DFT results

Cd4SeTe3 (space group R3m, rhombohedral), Hg dopant on a Cd site (HgCd) (site 3 of 4), on 1 of 16 sublattice sites
functional: DFT-PBEsol
substitution energy: 0.66 eV

InGaAl4As6 (space group C222, orthorhombic)
functional: DFT (r2SCAN)
remark: doubtful: it includes the strain energy of another functional's geometry
energy of mixing ΔE_mix (reference states: GaAl2As3 and InAl2As3, both in space group I-4m2): 1.136 meV per atom

TiCoSi (space group P31m, trigonal), neutral missing Co atom (VCo), 27-atom supercell, referenced to the pure elements
functional: SevenNet-l3i5 (machine-learned potential)
formation energy E_f: 1.77 eV

InGaMgO4 (space group R3m), Cd substituting for In, 1 in 4
functional: r2SCAN+rVV10
net spin magnetic moment per cell: 1 μB
maximum site-projected spin moment: 0.171 μB

Ta2WMo2 (space group Fmmm), (010) surface, 6.8 Å film
functional: DFT-PBE
work function Φ: 4.93 eV

hexagonal diamond Si (space group P63/mmc), Ga substituting for Si, 25% Ga
functional: DFT-PBEsol
remark: doubtful
average nearest-neighbor distance at the 4-coordinate dopant site: 2.450 Å
relative variation of the volume per atom: 4.051 %

ε-GaTe (space group P-6m2), sheet, 2 layers
functional: DFT (LDA)
remark: doubtful
electron affinity χ: 4.01 eV

Ba3SSe2 (space group P-6m2, hexagonal)
functional: RPBE
theoretical largest energy gap near the Fermi level: 2.201 eV
theoretical occupied-unoccupied gap: 2.201 eV

nickel monosilicide (NiSi), (001)-oriented slab, around 11 angstroms thick, outermost nickel swapped out for titanium
functional: DFT (r2SCAN)
theoretical energy gap: 0.00 eV

α-caesium chloride(1 1 0) slab (space group Pm-3m, cubic), t_film = 11.5 Å
functional: DFT-PBEsol
average nearest-neighbor distance: 3.469 Å
separation of the film's two opposite outermost atomic planes: 8.536 Å
shortest interatomic distance d_min: 3.465 Å

ScAlIn2O6 (space group R3, rhombohedral), Sn dopant on an Al site (SnAl), on 1 of 4 sublattice sites
functional: DFT (r2SCAN)
substitution energy: 5.28 eV

B27 titanium monosilicide
functional: DFT-PBE
remark: doubtful: it includes the strain energy of another functional's geometry
formation energy: -0.75 eV atom⁻¹
measured: formation enthalpy -39.2 kcal/mol (298 K)

TaAsP (space group C2/m, monoclinic)
functional: PET-OMat-S (machine-learned potential)
isotropic shear modulus μ (Hill approximation): 76.80 GPa
isotropic Young's modulus in the Voigt–Reuss–Hill (VRH) scheme: 192.3 GPa
Poisson's ratio (Voigt–Reuss–Hill average): 0.252
aggregate compressional wave velocity VP: 5.040 km s⁻¹
polycrystalline transverse sound velocity: 2.901 km s⁻¹
elastic Debye temperature θD: 370.1 K

L10 PdPt
functional: DFT (r2SCAN)
remark: doubtful
density of states N(E) averaged over approximately EF ± 0.4 eV: 1.477 states/eV per atom

Ti2CN (space group R-3m, rhombohedral), vanadium dopant on a Ti site, on 1 of 14 sublattice sites
functional: optB86b-vdW
density of states N(E) averaged over approximately EF ± 0.4 eV: 0.337 states/eV per atom

ZrTiN (space group Pmn21, orthorhombic)
functional: PET-OMat-S (machine-learned potential)
isotropic shear modulus μ (Hill approximation): 106.5 GPa
isotropic Young's modulus in the Voigt–Reuss–Hill (VRH) scheme: 266.5 GPa